DFT results

At the DFT-r2SCAN level, RbSbO3 [No. 148] shows an atomic volume of 17 A^3/atom. At the r2SCAN+rVV10 level, LaMg2AsS5 [No. 2] shows a magnetic moment per atom of 0.0 μ_B/atom.